Relaxed structures from a DFT study of Co on Zn's site in ZnTe (F-43m)

They can include metastable forms and reference structures, such as a clean host or a free molecule. Learned potentials proposed many of the starting structures, and made any amorphous part.

A periodic cell (CoTe108Zn107, charge -1, net moment 2 μB), relaxed in HSE06:
216
Lattice="0 0 18.3418 0 18.3418 0 -18.3418 0 0" pbc="T T T"
Zn -12.246 -0.001 0.001
Zn -6.096 0.002 -0.002
Zn -15.322 3.012 0.048
Zn -9.171 3.054 0.001
Zn -12.234 6.108 0.004
Zn -6.122 6.122 -0.002
Zn -0.002 6.096 -0.002
Zn -15.289 9.171 0.001
Zn -9.174 9.174 0.002
Zn -3.053 9.172 0.001
Zn -12.23 12.231 -0.002
Zn -6.107 12.234 0.003
Zn 0.001 12.247 0.001
Zn -9.171 15.289 0.001
Zn -3.012 15.323 0.048
Te -16.851 1.459 1.491
Te -10.702 1.527 1.528
Te -4.57 1.523 1.53
Te -13.761 4.58 1.526
Te -7.64 4.583 1.53
Te -1.523 4.57 1.53
Te -16.815 7.638 1.527
Te -10.7 7.641 1.528
Te -4.583 7.64 1.53
Te -13.756 10.699 1.529
Te -7.64 10.7 1.528
Te -1.527 10.702 1.528
Te -16.81 13.764 1.531
Te -10.699 13.756 1.529
Te -4.58 13.761 1.526
Te -13.764 16.811 1.531
Te -7.638 16.815 1.527
Te -1.459 16.852 1.49
Zn -15.307 0.03 3.035
Zn -18.294 3.012 3.02
Zn -6.101 3.045 3.047
Zn -3.045 6.101 3.047
Zn -15.292 12.236 3.049
Zn -12.235 15.292 3.049
Zn -0.03 15.308 3.034
Zn -3.012 18.294 3.019
Zn -9.171 0 3.053
Zn -12.234 3.056 3.057
Zn -15.285 6.106 3.057
Zn -9.17 6.111 3.055
Zn -12.229 9.17 3.056
Zn -6.11 9.17 3.055
Zn 0.001 9.171 3.053
Zn -9.17 12.23 3.056
Zn -3.056 12.234 3.057
Zn -6.106 15.285 3.056
Te -13.753 1.527 4.588
Te -7.64 1.528 4.584
Te -1.525 1.525 4.571
Te -16.816 4.58 4.581
Te -10.699 4.585 4.585
Te -4.582 4.582 4.583
Te -13.756 7.642 4.585
Te -7.642 7.642 4.584
Te -1.528 7.64 4.584
Te -16.812 10.699 4.586
Te -10.699 10.699 4.585
Te -4.585 10.699 4.585
Te -13.757 13.757 4.585
Te -7.641 13.757 4.585
Te -1.526 13.754 4.588
Te -16.81 16.811 4.578
Te -10.698 16.813 4.586
Te -4.58 16.816 4.581
Zn -12.23 0.002 6.112
Zn 0.001 -0.001 6.095
Zn -3.045 3.045 6.1
Zn -15.285 3.056 6.108
Zn -9.17 3.055 6.11
Zn -18.338 6.108 6.108
Zn -12.229 6.112 6.113
Zn -6.11 6.11 6.108
Zn -15.286 9.17 6.112
Zn -9.171 9.171 6.112
Zn -3.055 9.17 6.11
Zn -12.231 12.231 6.111
Zn -6.112 12.229 6.113
Zn -0.002 12.231 6.111
Zn -15.292 15.293 6.107
Zn -9.17 15.286 6.112
Zn -3.056 15.285 6.108
Zn -6.107 18.338 6.108
Te -16.814 1.527 7.64
Te -10.7 1.529 7.642
Te -4.583 1.528 7.64
Te -13.757 4.585 7.643
Te -7.643 4.586 7.64
Te -1.528 4.583 7.64
Te -16.813 7.641 7.642
Te -10.7 7.643 7.642
Te -4.586 7.643 7.64
Te -13.756 10.699 7.643
Te -7.642 10.7 7.642
Te -1.529 10.7 7.642
Te -16.812 13.756 7.643
Te -10.699 13.757 7.643
Te -4.585 13.757 7.643
Te -13.756 16.813 7.643
Te -7.64 16.814 7.642
Te -1.527 16.814 7.64
Zn -15.289 0 9.171
Zn -9.174 -0.001 9.168
Zn -3.054 -0.001 9.17
Zn -12.232 3.055 9.172
Zn -6.113 3.055 9.166
Zn 0.001 3.054 9.17
Zn -15.287 6.111 9.172
Zn -9.172 6.113 9.17
Zn -3.055 6.113 9.166
Zn -12.23 9.171 9.171
Zn -6.112 9.172 9.17
Zn 0.002 9.174 9.168
Zn -15.286 12.23 9.172
Zn -9.171 12.23 9.171
Zn -3.055 12.232 9.172
Zn -12.23 15.286 9.172
Zn -6.11 15.287 9.172
Zn 0.001 15.289 9.171
Te -13.758 1.528 10.702
Te -7.649 1.531 10.693
Te -1.527 1.528 10.702
Te -16.812 4.583 10.702
Te -10.702 4.586 10.699
Te -4.588 4.588 10.695
Te -13.757 7.642 10.7
Te -7.644 7.644 10.698
Te -1.53 7.649 10.693
Te -16.813 10.7 10.701
Te -10.7 10.7 10.699
Te -4.586 10.702 10.699
Te -13.756 13.757 10.7
Te -7.642 13.758 10.7
Te -1.528 13.758 10.702
Te -16.815 16.815 10.704
Te -10.7 16.814 10.701
Te -4.583 16.812 10.702
Zn -6.122 0.002 12.22
Zn -0.002 0.002 12.246
Zn -15.295 3.045 12.241
Zn -9.176 3.055 12.229
Zn -3.059 3.059 12.228
Zn -12.234 6.11 12.232
Zn -6.114 6.115 12.227
Zn -0.002 6.122 12.22
Zn -15.287 9.17 12.231
Zn -9.172 9.172 12.229
Zn -3.055 9.176 12.229
Zn -18.338 12.234 12.234
Zn -12.229 12.229 12.23
Zn -6.11 12.234 12.232
Zn -15.285 15.285 12.236
Zn -9.17 15.287 12.231
Zn -3.045 15.295 12.241
Zn -12.234 18.338 12.235
Te -4.602 1.532 13.74
Te -1.532 4.602 13.74
Te -16.812 1.523 13.772
Te -10.702 1.528 13.759
Te -13.758 4.582 13.76
Te -7.647 4.588 13.754
Te -16.812 7.64 13.759
Te -10.702 7.643 13.756
Te -4.588 7.647 13.754
Te -13.757 10.699 13.757
Te -7.643 10.702 13.756
Te -1.528 10.702 13.759
Te -16.816 13.761 13.762
Te -10.699 13.757 13.757
Te -4.582 13.759 13.76
Te -13.761 16.816 13.762
Te -7.64 16.812 13.759
Te -1.523 16.812 13.772
Zn -9.171 -0.001 15.288
Zn -3.06 0.022 15.282
Zn -12.241 3.045 15.297
Zn -6.114 3.059 15.283
Zn -0.022 3.06 15.282
Zn -15.295 6.101 15.297
Zn -9.176 6.113 15.287
Zn -3.059 6.114 15.283
Zn -12.232 9.17 15.287
Zn -6.113 9.176 15.286
Zn 0.001 9.172 15.288
Zn -15.285 12.234 15.286
Zn -9.17 12.232 15.287
Zn -3.045 12.242 15.297
Zn -18.294 15.323 15.33
Zn -12.234 15.285 15.286
Zn -6.101 15.295 15.297
Zn -15.323 18.294 15.33
Te -13.771 1.525 16.817
Te -7.64 1.528 16.814
Te -1.569 1.568 16.773
Te -16.812 4.57 16.819
Te -10.702 4.583 16.814
Te -4.602 4.602 16.81
Te -13.758 7.64 16.814
Te -7.649 7.649 16.811
Te -1.527 7.64 16.814
Te -16.814 10.702 16.815
Te -10.7 10.7 16.813
Te -4.583 10.702 16.814
Te -13.754 13.754 16.815
Te -7.64 13.758 16.814
Te -1.525 13.771 16.817
Te -10.702 16.814 16.815
Te -4.57 16.812 16.819
Te -16.852 16.852 16.883
Co -0.077 0.079 18.265
Zn -3.06 3.06 18.32
Zn -15.308 15.308 18.312

A periodic cell (CoTe108Zn107, net moment 3 μB), relaxed in HSE06:
216
Lattice="0 0 18.3418 0 18.3418 0 -18.3418 0 0" pbc="T T T"
Zn -12.228 0 0
Zn -6.114 0 0
Co 0.001 -0.001 0.001
Zn -15.288 3.054 0
Zn -9.171 3.057 0
Zn -3.053 3.054 -0.001
Zn -12.229 6.113 0
Zn -6.113 6.113 0
Zn 0 6.114 0
Zn -15.285 9.171 0
Zn -9.171 9.171 0
Zn -3.057 9.171 0
Zn -12.229 12.229 0
Zn -6.113 12.229 0
Zn 0 12.228 0
Zn -15.288 15.288 -0.001
Zn -9.171 15.285 0
Zn -3.054 15.288 0
Te -16.824 1.517 1.518
Te -10.699 1.528 1.529
Te -4.585 1.528 1.528
Te -13.758 4.583 1.528
Te -7.642 4.585 1.529
Te -1.528 4.585 1.528
Te -16.813 7.642 1.528
Te -10.7 7.642 1.528
Te -4.585 7.642 1.529
Te -13.756 10.699 1.529
Te -7.642 10.7 1.528
Te -1.528 10.699 1.528
Te -16.813 13.757 1.529
Te -10.699 13.756 1.529
Te -4.583 13.759 1.528
Te -13.757 16.813 1.528
Te -7.642 16.813 1.529
Te -1.517 16.824 1.518
Zn -15.288 0.001 3.054
Zn -9.171 0 3.057
Zn -3.054 0 3.054
Zn -12.229 3.057 3.056
Zn -6.114 3.057 3.057
Zn 0.001 3.054 3.054
Zn -15.285 6.114 3.056
Zn -9.171 6.114 3.057
Zn -3.057 6.114 3.057
Zn -12.228 9.171 3.057
Zn -6.114 9.171 3.057
Zn 0 9.171 3.057
Zn -15.285 12.228 3.057
Zn -9.171 12.228 3.057
Zn -3.056 12.229 3.056
Zn -12.228 15.285 3.057
Zn -6.113 15.286 3.056
Zn -0.001 15.288 3.054
Te -13.758 1.528 4.584
Te -7.642 1.528 4.585
Te -1.528 1.528 4.585
Te -16.814 4.583 4.583
Te -10.7 4.585 4.585
Te -4.585 4.585 4.586
Te -13.757 7.642 4.585
Te -7.642 7.642 4.585
Te -1.528 7.642 4.585
Te -16.813 10.699 4.585
Te -10.699 10.699 4.585
Te -4.585 10.7 4.585
Te -13.756 13.756 4.586
Te -7.642 13.757 4.585
Te -1.528 13.758 4.584
Te -16.813 16.813 4.585
Te -10.699 16.813 4.585
Te -4.583 16.814 4.583
Zn -12.229 0 6.113
Zn -6.113 0 6.112
Zn 0 0 6.113
Zn -15.285 3.057 6.113
Zn -9.171 3.057 6.114
Zn -3.057 3.057 6.113
Zn -12.228 6.114 6.114
Zn -6.114 6.114 6.114
Zn 0 6.113 6.113
Zn -15.285 9.171 6.114
Zn -9.171 9.171 6.114
Zn -3.057 9.171 6.114
Zn -12.228 12.228 6.114
Zn -6.114 12.228 6.114
Zn 0 12.229 6.113
Zn -15.285 15.285 6.113
Zn -9.171 15.285 6.114
Zn -3.056 15.285 6.113
Te -16.813 1.528 7.642
Te -10.7 1.528 7.642
Te -4.585 1.528 7.642
Te -13.757 4.585 7.642
Te -7.642 4.585 7.643
Te -1.528 4.585 7.642
Te -16.814 7.642 7.642
Te -10.699 7.642 7.643
Te -4.585 7.642 7.643
Te -13.756 10.699 7.643
Te -7.642 10.699 7.642
Te -1.528 10.7 7.642
Te -16.813 13.756 7.642
Te -10.699 13.756 7.643
Te -4.585 13.757 7.642
Te -13.757 16.813 7.642
Te -7.642 16.814 7.642
Te -1.528 16.813 7.642
Zn -15.285 0 9.171
Zn -9.171 0 9.171
Zn -3.057 0 9.171
Zn -12.228 3.057 9.171
Zn -6.114 3.057 9.171
Zn 0 3.057 9.171
Zn -15.285 6.114 9.171
Zn -9.171 6.114 9.171
Zn -3.057 6.114 9.171
Zn -12.228 9.171 9.171
Zn -6.114 9.171 9.171
Zn 0 9.171 9.171
Zn -15.285 12.228 9.171
Zn -9.171 12.228 9.171
Zn -3.057 12.228 9.171
Zn -12.228 15.285 9.171
Zn -6.114 15.285 9.171
Zn 0 15.285 9.171
Te -13.756 1.528 10.7
Te -7.642 1.528 10.7
Te -1.528 1.528 10.7
Te -16.813 4.585 10.7
Te -10.699 4.585 10.7
Te -4.585 4.585 10.7
Te -13.756 7.642 10.7
Te -7.642 7.642 10.7
Te -1.528 7.642 10.7
Te -16.814 10.7 10.7
Te -10.699 10.699 10.7
Te -4.585 10.699 10.7
Te -13.757 13.757 10.7
Te -7.642 13.756 10.7
Te -1.528 13.756 10.7
Te -16.813 16.813 10.7
Te -10.7 16.814 10.7
Te -4.585 16.813 10.7
Zn -12.229 0 12.229
Zn -6.113 0 12.229
Zn 0 0 12.228
Zn -15.285 3.057 12.228
Zn -9.171 3.057 12.228
Zn -3.057 3.057 12.229
Zn -12.228 6.114 12.228
Zn -6.114 6.114 12.228
Zn 0 6.113 12.229
Zn -15.285 9.171 12.228
Zn -9.171 9.171 12.228
Zn -3.057 9.171 12.228
Zn -12.228 12.228 12.228
Zn -6.114 12.228 12.228
Zn 0 12.229 12.229
Zn -15.285 15.285 12.228
Zn -9.171 15.285 12.228
Zn -3.057 15.285 12.228
Te -16.813 1.528 13.757
Te -10.699 1.528 13.757
Te -4.583 1.528 13.759
Te -13.756 4.585 13.757
Te -7.642 4.585 13.757
Te -1.528 4.583 13.759
Te -16.813 7.642 13.757
Te -10.699 7.642 13.757
Te -4.585 7.642 13.757
Te -13.757 10.7 13.757
Te -7.642 10.699 13.757
Te -1.528 10.699 13.757
Te -16.814 13.759 13.759
Te -10.7 13.757 13.757
Te -4.585 13.756 13.757
Te -13.759 16.814 13.759
Te -7.642 16.813 13.757
Te -1.528 16.814 13.757
Zn -15.288 0 15.288
Zn -9.171 0 15.285
Zn -3.053 0.001 15.289
Zn -12.228 3.057 15.285
Zn -6.113 3.057 15.285
Zn -0.001 3.053 15.288
Zn -15.285 6.114 15.285
Zn -9.171 6.114 15.285
Zn -3.057 6.113 15.285
Zn -12.228 9.171 15.285
Zn -6.114 9.171 15.285
Zn 0 9.171 15.285
Zn -15.285 12.229 15.285
Zn -9.171 12.228 15.285
Zn -3.057 12.228 15.285
Zn -12.229 15.285 15.285
Zn -6.114 15.285 15.285
Zn 0 15.288 15.288
Te -13.757 1.528 16.814
Te -7.642 1.528 16.814
Te -1.516 1.516 16.826
Te -16.813 4.585 16.814
Te -10.699 4.585 16.814
Te -4.583 4.583 16.814
Te -13.756 7.642 16.813
Te -7.642 7.642 16.814
Te -1.528 7.642 16.814
Te -16.813 10.699 16.814
Te -10.7 10.7 16.814
Te -4.585 10.699 16.814
Te -13.758 13.758 16.814
Te -7.642 13.756 16.814
Te -1.528 13.757 16.814
Te -16.824 16.824 16.824
Te -10.699 16.813 16.814
Te -4.585 16.813 16.814

A periodic cell (CoTe108Zn107, net moment 3 μB), relaxed in HSE06:
216
Lattice="0 0 18.3418 0 18.3418 0 -18.3418 0 0" pbc="T T T"
Zn -12.229 0.001 -0.001
Zn -6.114 0.001 -0.001
Co 0.001 -0.001 0.001
Zn -15.289 3.055 0
Zn -9.172 3.058 -0.001
Zn -12.23 6.113 -0.001
Zn -6.113 6.113 -0.001
Zn -0.001 6.114 -0.001
Zn -15.286 9.172 -0.001
Zn -9.172 9.172 -0.001
Zn -3.058 9.172 -0.001
Zn -12.23 12.23 0
Zn -6.113 12.23 -0.001
Zn -0.001 12.229 -0.001
Zn -15.289 15.289 -0.002
Zn -9.172 15.286 -0.001
Zn -3.055 15.289 0
Te -16.825 1.518 1.517
Te -10.7 1.529 1.528
Te -4.585 1.529 1.528
Te -13.759 4.584 1.527
Te -7.643 4.586 1.528
Te -1.529 4.585 1.528
Te -16.814 7.643 1.528
Te -10.701 7.642 1.528
Te -4.586 7.643 1.528
Te -13.757 10.7 1.528
Te -7.642 10.701 1.528
Te -1.529 10.7 1.528
Te -16.814 13.758 1.528
Te -10.7 13.757 1.528
Te -4.584 13.759 1.527
Te -13.757 16.814 1.528
Te -7.643 16.814 1.528
Te -1.518 16.825 1.517
Zn -15.289 0.002 3.053
Zn -9.172 0.001 3.056
Zn -3.055 0 3.053
Zn -12.229 3.057 3.056
Zn -6.114 3.058 3.056
Zn 0 3.055 3.053
Zn -15.286 6.114 3.056
Zn -9.172 6.115 3.056
Zn -3.057 6.114 3.056
Zn -12.229 9.172 3.056
Zn -6.114 9.172 3.056
Zn -0.001 9.172 3.056
Zn -15.286 12.229 3.056
Zn -9.172 12.229 3.056
Zn -3.057 12.229 3.056
Zn -12.229 15.286 3.056
Zn -6.114 15.286 3.056
Zn -0.002 15.289 3.053
Te -13.759 1.528 4.583
Te -7.643 1.529 4.585
Te -1.529 1.529 4.585
Te -16.814 4.584 4.583
Te -10.7 4.586 4.585
Te -4.586 4.586 4.585
Te -13.757 7.643 4.585
Te -7.643 7.643 4.585
Te -1.529 7.643 4.585
Te -16.814 10.7 4.585
Te -10.7 10.7 4.585
Te -4.586 10.7 4.585
Te -13.757 13.757 4.585
Te -7.642 13.757 4.585
Te -1.528 13.759 4.583
Te -16.814 16.814 4.584
Te -10.7 16.814 4.585
Te -4.584 16.815 4.583
Zn -12.23 0.001 6.112
Zn -6.113 0.001 6.112
Zn -0.001 0.001 6.113
Zn -15.286 3.057 6.113
Zn -9.172 3.057 6.113
Zn -3.058 3.058 6.113
Zn -12.229 6.115 6.113
Zn -6.115 6.115 6.113
Zn -0.001 6.113 6.112
Zn -15.286 9.172 6.113
Zn -9.172 9.172 6.113
Zn -3.057 9.172 6.113
Zn -12.229 12.229 6.113
Zn -6.114 12.229 6.113
Zn -0.001 12.23 6.112
Zn -15.286 15.286 6.113
Zn -9.172 15.286 6.113
Zn -3.057 15.286 6.113
Te -16.814 1.529 7.642
Te -10.7 1.529 7.641
Te -4.586 1.529 7.642
Te -13.757 4.586 7.642
Te -7.643 4.586 7.642
Te -1.529 4.586 7.642
Te -16.814 7.642 7.641
Te -10.7 7.643 7.642
Te -4.586 7.643 7.642
Te -13.757 10.7 7.642
Te -7.643 10.7 7.642
Te -1.529 10.701 7.641
Te -16.814 13.757 7.642
Te -10.7 13.757 7.642
Te -4.586 13.757 7.642
Te -13.757 16.814 7.642
Te -7.642 16.814 7.641
Te -1.529 16.814 7.642
Zn -15.286 0.001 9.17
Zn -9.172 0.001 9.17
Zn -3.058 0.001 9.17
Zn -12.229 3.057 9.17
Zn -6.115 3.057 9.171
Zn -0.001 3.058 9.17
Zn -15.286 6.115 9.17
Zn -9.172 6.115 9.17
Zn -3.057 6.115 9.171
Zn -12.229 9.172 9.17
Zn -6.115 9.172 9.17
Zn -0.001 9.172 9.17
Zn -15.286 12.229 9.17
Zn -9.172 12.229 9.17
Zn -3.057 12.229 9.17
Zn -12.229 15.286 9.17
Zn -6.115 15.286 9.17
Zn -0.001 15.286 9.17
Te -13.757 1.529 10.699
Te -7.642 1.529 10.7
Te -1.529 1.529 10.699
Te -16.814 4.586 10.699
Te -10.7 4.586 10.699
Te -4.585 4.586 10.7
Te -13.757 7.643 10.699
Te -7.643 7.643 10.699
Te -1.528 7.642 10.7
Te -16.814 10.701 10.7
Te -10.7 10.7 10.699
Te -4.586 10.7 10.699
Te -13.757 13.757 10.699
Te -7.643 13.757 10.699
Te -1.529 13.757 10.699
Te -16.814 16.814 10.699
Te -10.701 16.814 10.7
Te -4.586 16.814 10.699
Zn -12.23 0.001 12.229
Zn -6.113 0.001 12.229
Zn -0.001 0.001 12.228
Zn -15.286 3.058 12.228
Zn -9.171 3.057 12.227
Zn -3.057 3.057 12.228
Zn -12.229 6.115 12.227
Zn -6.114 6.114 12.228
Zn -0.001 6.113 12.229
Zn -15.286 9.172 12.227
Zn -9.172 9.172 12.227
Zn -3.057 9.171 12.227
Zn -12.229 12.229 12.227
Zn -6.115 12.229 12.227
Zn -0.001 12.23 12.229
Zn -15.286 15.286 12.228
Zn -9.172 15.286 12.227
Zn -3.057 15.286 12.228
Te -16.814 1.529 13.756
Te -10.7 1.529 13.756
Te -4.584 1.528 13.758
Te -13.757 4.586 13.756
Te -7.642 4.586 13.756
Te -1.528 4.584 13.758
Te -16.814 7.643 13.756
Te -10.7 7.643 13.756
Te -4.585 7.642 13.756
Te -13.757 10.7 13.756
Te -7.643 10.7 13.756
Te -1.529 10.7 13.756
Te -16.814 13.759 13.758
Te -10.7 13.757 13.756
Te -4.586 13.757 13.756
Te -13.759 16.815 13.758
Te -7.643 16.814 13.756
Te -1.529 16.814 13.756
Zn -15.289 0 15.287
Zn -9.172 0.001 15.284
Zn -3.054 0.002 15.288
Zn -12.229 3.058 15.284
Zn -6.114 3.057 15.285
Zn -0.002 3.054 15.288
Zn -15.286 6.114 15.284
Zn -9.171 6.115 15.284
Zn -3.057 6.114 15.285
Zn -12.229 9.172 15.285
Zn -6.115 9.171 15.284
Zn -0.001 9.172 15.284
Zn -15.286 12.229 15.285
Zn -9.172 12.229 15.284
Zn -3.058 12.229 15.284
Zn -12.229 15.286 15.285
Zn -6.114 15.286 15.284
Zn 0 15.289 15.287
Te -13.757 1.529 16.813
Te -7.643 1.529 16.813
Te -1.517 1.517 16.825
Te -16.814 4.585 16.813
Te -10.7 4.586 16.813
Te -4.584 4.584 16.814
Te -13.757 7.643 16.813
Te -7.642 7.642 16.813
Te -1.529 7.643 16.813
Te -16.814 10.7 16.813
Te -10.701 10.701 16.813
Te -4.586 10.7 16.813
Te -13.759 13.759 16.814
Te -7.643 13.757 16.813
Te -1.529 13.757 16.813
Te -16.825 16.825 16.824
Te -10.7 16.814 16.813
Te -4.585 16.814 16.813
Zn -3.054 3.054 18.34
